Simulation summary

## K2PbSeTe in P21/m, neutral Pb vacancy, 40-atom cell, from the pure elements
DFT (LDA) results
remark: doubtful: it includes the strain energy of another functional's geometry
energy of formation: 2.78 eV

## tetragonal AlCu₂GaPd₂Zr₂ in P-4m2, point defect Pd_Al⁰, 32-atom cell, μ_i = μ_i(pure element)
DFT (r2SCAN) results
energy of formation: 0.74 eV

## tetragonal CdLiPSe₄ in I-4, point defect Cd_Li⁰, 35-atom cell, μ_i = μ_i(pure element)
DFT-PBEsol results
energy of formation: 2.06 eV

## orthorhombic Al₃As₇GaIn₃ in Imm2, point defect Vac_Al⁰ (site 2 of 3), 28-atom cell, μ_i = μ_i(pure element)
hybrid DFT (HSE06) results
remark: doubtful: it includes the strain energy of another functional's geometry
energy of formation: 4.69 eV

## La2Rh4ZnGa3 in P-4m2, neutral Ga vacancy (4-fold site), 30-atom cell, from the pure elements
hybrid DFT (HSE06) results
remark: doubtful: it includes the strain energy of another functional's geometry
energy of formation: 2.42 eV

## monoclinic Li₂MnSe₄Zr in P2/m, point defect Vac_Zr⁰, 32-atom cell, μ_i = μ_i(pure element)
DFT-PBEsol results
remark: not the ground state
energy of formation: 4.11 eV

## triclinic Hf₃S₆Te₄Zr₂ in P1, point defect Vac_Te⁰ (site 3 of 4), 30-atom cell, μ_i = μ_i(pure element)
PET-OMat-S (machine-learned potential) results
remark: doubtful: it includes the strain energy of another functional's geometry
energy of formation: 2.00 eV

## cubic LiLuNiSn in F-43m, point defect Oᵢ⁰, 32-atom cell, μ_i = μ_i(pure element)
DFT (r2SCAN) results
energy of formation: -2.23 eV

## In4Ga3Sb7 in R3, neutral Ga vacancy, 28-atom cell, from the pure elements
DFT (LDA) results
remark: doubtful: it includes the strain energy of another functional's geometry
energy of formation: 2.50 eV

## Ti3In in Fm-3m, neutral N interstitial, 32-atom cell, Ti-rich
DFT-PBEsol results
energy of formation: -2.80 eV

## rhombohedral ordered GaP₀.₇₅As₀.₂₅ in R3m, point defect Vac_Ga⁰ (site 5 of 8), 48-atom cell, μ_i = μ_i(pure element)
r2SCAN+rVV10 results
energy of formation: 4.77 eV

## monoclinic MoN₄Sc₃ in P2/c, point defect Vac_Sc⁰ (site 2 of 3), 32-atom cell, μ_i = μ_i(pure element)
PET-MAD-S 1.6 (machine-learned potential) results
energy of formation: 5.14 eV

## cubic Ni₃Sb in Pm-3n, point defect Vac_Ni⁰, supercell size: 32 atoms, chemical potential limit: Sb-rich
hybrid DFT (HSE06) results
remark: doubtful: it includes the strain energy of another functional's geometry
energy of formation: 0.05 eV

## trigonal Cs₂H₆MnNa in P-3m1, point defect Vac_H⁰, 30-atom cell, μ_i = μ_i(pure element)
vdW-DF-cx results
remark: doubtful: it includes the strain energy of another functional's geometry
energy of formation: 1.21 eV

## Br₆Ca₂Mn, point defect Mn_Ca⁰ in a sheet, 27-atom cell, μ_i = μ_i(pure element)
MACE-MPA-0 (machine-learned potential) results
energy of formation: 3.71 eV

## tetragonal Pt₉SbSn₂ in P4/mmm, point defect Snᵢ⁰, 24-atom cell, μ_i = μ_i(pure element)
r2SCAN+SOC results
remark: doubtful: it includes the strain energy of another functional's geometry
energy of formation: 8.19 eV

## tetragonal KMg₄Sb₃ in P4/mmm, point defect Vac_Sb⁰ (8-fold site), 32-atom cell, μ_i = μ_i(pure element)
PET-OMat-S (machine-learned potential) results
energy of formation: 2.67 eV

## hexagonal AsPtY in P6₃/mmc, point defect Asᵢ⁰, 36-atom cell, μ_i = μ_i(pure element)
DFT (r2SCAN) results
remark: doubtful
energy of formation: 1.47 eV

## monoclinic Al₂In₂N₃P in Pm, point defect In_Al⁰ (site 2 of 4), 32-atom cell, μ_i = μ_i(pure element)
DFT-PBEsol results
energy of formation: 2.73 eV

## PbCdSn2Te4 in P2/m, neutral Cd-on-Pb antisite, 32-atom cell, from the pure elements
MS1 results
remark: doubtful: it includes the strain energy of another functional's geometry
energy of formation: 0.26 eV

## monoclinic Co₂Ni₄Pt₃ in C2/m, point defect Co_Pt⁰ (next to 4 Co, 6 Ni and 2 Pt), 36-atom cell, μ_i = μ_i(pure element)
DFT (r2SCAN) results
remark: doubtful: it includes the strain energy of another functional's geometry
energy of formation: 0.16 eV

## Ga3Al5P4As4 in R3m, neutral As vacancy (next to 1 Al and 3 Ga), 48-atom cell, from the pure elements
DFT-PBEsol results
energy of formation: 3.17 eV

## rhombohedral NPdTi₂ in R-3m, point defect Vac_N⁰, 28-atom cell, μ_i = μ_i(pure element)
DFT (r2SCAN) results
energy of formation: 4.54 eV

## tetragonal AlRh₆V in P4/mmm, point defect Al_V⁰, 32-atom cell, μ_i = μ_i(pure element)
DFT-PBEsol results
energy of formation: -0.03 eV

## wurtzite InN in P6₃mc, point defect Vac_N⁰, supercell size: 36 atoms, chemical potential limit: In-rich
DFT (LDA) results
remark: doubtful: it includes the strain energy of another functional's geometry
energy of formation: 1.62 eV

## hexagonal Rh₂Ta in P6₃/mmc, point defect Vac_Rh⁰ (14-fold site), supercell size: 36 atoms, chemical potential limit: Rh-rich
optPBE-vdW results
remark: doubtful: it includes the strain energy of another functional's geometry
energy of formation: 1.85 eV

## orthorhombic O₂Si in Cmc2₁, point defect Oᵢ⁰, supercell size: 24 atoms, chemical potential limit: O-rich
hybrid DFT (HSE06) results
energy of formation: 2.02 eV

## orthorhombic C₄Hf₂NbSi in Pmc2₁, point defect Vac_Si⁰, 32-atom cell, μ_i = μ_i(pure element)
mBEEF results
remark: doubtful: it includes the strain energy of another functional's geometry
energy of formation: 3.20 eV

## triclinic CdHgSe₄Zn₂ in P1, point defect Vac_Se⁰ (next to 1 Hg and 3 Zn), 32-atom cell, μ_i = μ_i(pure element)
hybrid DFT (HSE06) results
remark: doubtful: it includes the strain energy of another functional's geometry
energy of formation: 2.23 eV

## tetragonal Au₄BiInSb₂ in I4/mmm, point defect In_Bi⁰, 32-atom cell, μ_i = μ_i(pure element)
hybrid DFT (HSE06) results
remark: doubtful: it includes the strain energy of another functional's geometry
energy of formation: -0.36 eV

## rhombohedral Cr₃Hf₂W in R-3m, point defect Vac_Cr⁰, 24-atom cell, μ_i = μ_i(pure element)
DFT (LDA) results
remark: doubtful: it includes the strain energy of another functional's geometry
energy of formation: 3.72 eV

## monoclinic As₂Ga₄In₃P₅ in Cm, point defect Fᵢ⁰, 42-atom cell, μ_i = μ_i(pure element)
r2SCAN+D3(BJ)-ATM results
energy of formation: -1.53 eV